First-principles data

At the r2SCAN+rVV10 level, PrAgSb2 [P4/nmm] shows an average Bader charge of Pr of 1.52 e, an average Bader charge of Ag of -0.16 e and an average Bader charge of Sb of -0.68 e.

According to DFT (r2SCAN), BaNi2P4 [Fddd] has an average Bader charge of Ba of 1.34 e, an average Bader charge of Ni of 0.08 e and an average Bader charge of P of -0.37 e.

According to r2SCAN+rVV10, LiBa4Pa3S12 [Im-3m] has an average Bader charge of Li of 0.90 e, an average Bader charge of Ba of 1.60 e, an average Bader charge of Pa of 2.30 e and an average Bader charge of S of -1.18 e.

According to DFT (r2SCAN), Y4PdZn2Al [R-3m] has an average Bader charge of Y of 1.50 e, an average Bader charge of Pd of -2.05 e, an average Bader charge of Zn of -1.25 e and an average Bader charge of Al of -1.44 e.

According to DFT (r2SCAN), CsNaPbO3 [Cmcm] has an average Bader charge of Cs of 0.83 e, an average Bader charge of Na of 0.88 e, an average Bader charge of Pb of 1.94 e and an average Bader charge of O of -1.22 e.

At the DFT (r2SCAN) level, In4Ga3Sn [Pc] shows an average Bader charge of In of 0.15 e, an average Bader charge of Ga of -0.16 e and an average Bader charge of Sn of -0.14 e.

According to DFT (r2SCAN), GaAl11 [P6/mmm] has an average Bader charge of Ga of -0.25 e and an average Bader charge of Al of 0.02 e.

At the r2SCAN+U+rVV10 level, Rb2WCl4F2 [C2/m] shows an average Bader charge of Rb of 0.89 e, an average Bader charge of W of 2.37 e, an average Bader charge of Cl of -0.67 e and an average Bader charge of F of -0.74 e.

At the DFT (r2SCAN) level, CrSb2F [I4/mmm] shows an average Bader charge of Cr of 0.75 e, an average Bader charge of Sb of 0.05 e and an average Bader charge of F of -0.85 e.

At the r2SCAN+rVV10 level, barberiite (NH4BF4) shows an average Bader charge of N of -1.14 e, an average Bader charge of H of 0.51 e, an average Bader charge of B of 2.52 e and an average Bader charge of F of -0.86 e.

According to DFT (r2SCAN), K5NbO5 [C2/c] has an average Bader charge of K of 0.82 e, an average Bader charge of Nb of 2.70 e and an average Bader charge of O of -1.36 e.

At the DFT (r2SCAN) level, HfNi5B2 [Immm] shows an average Bader charge of Hf of 1.87 e, an average Bader charge of Ni of -0.19 e and an average Bader charge of B of -0.46 e.

According to DFT (r2SCAN), YScS2 [R-3m] has an average Bader charge of Y of 1.72 e, an average Bader charge of Sc of 1.63 e and an average Bader charge of S of -1.67 e.

According to DFT (r2SCAN), Sr2RhCu3Ge4 [P-4m2] has an average Bader charge of Sr of 1.38 e, an average Bader charge of Rh of -0.69 e, an average Bader charge of Cu of -0.23 e and an average Bader charge of Ge of -0.34 e.

According to r2SCAN+rVV10, C14H14ClNO4 [Cc] has an average Bader charge of C of 0.35 e, an average Bader charge of H of 0.11 e, an average Bader charge of O of -1.20 e, an average Bader charge of N of -1.34 e and an average Bader charge of Cl of -0.26 e.

At the r2SCAN+U level, FeCrV4O12 [C2] shows an average Bader charge of Fe of 1.96 e, an average Bader charge of Cr of 1.95 e, an average Bader charge of V of 2.25 e and an average Bader charge of O of -1.07 e.

At the r2SCAN+U level, natrochalcite-type NaNi2H3S2O10 shows an average Bader charge of Na of 0.92 e, an average Bader charge of Ni of 1.41 e, an average Bader charge of H of 0.65 e, an average Bader charge of S of 4.07 e and an average Bader charge of O of -1.38 e.

According to DFT (r2SCAN), LaIrSe3 [Pnma] has an average Bader charge of La of 1.82 e, an average Bader charge of Ir of 0.22 e and an average Bader charge of Se of -0.68 e.

At the DFT (r2SCAN) level, Ca2Pt2Cu [C2/c] shows an average Bader charge of Ca of 1.38 e, an average Bader charge of Pt of -1.28 e and an average Bader charge of Cu of -0.19 e.

At the r2SCAN+rVV10 level, Na2YSbTe4 [P2/m] shows an average Bader charge of Na of 0.85 e, an average Bader charge of Y of 1.87 e, an average Bader charge of Sb of 0.75 e and an average Bader charge of Te of -1.08 e.

At the r2SCAN+U level, CrHfTiO6 [P42nm] shows an average Bader charge of Cr of 2.12 e, an average Bader charge of Hf of 2.74 e, an average Bader charge of Ti of 2.42 e and an average Bader charge of O of -1.21 e.

At the DFT (r2SCAN) level, ScPd6Al [P4/mmm] shows an average Bader charge of Sc of 1.66 e, an average Bader charge of Pd of -0.56 e and an average Bader charge of Al of 1.69 e.

According to DFT (r2SCAN), SrIrSiN [P4/nmm] has an average Bader charge of Sr of 1.52 e, an average Bader charge of Ir of -1.60 e, an average Bader charge of Si of 2.19 e and an average Bader charge of N of -2.11 e.

At the DFT (r2SCAN) level, Y2AgGa8 [P4/mmm] shows an average Bader charge of Y of 1.50 e, an average Bader charge of Ag of -0.59 e and an average Bader charge of Ga of -0.30 e.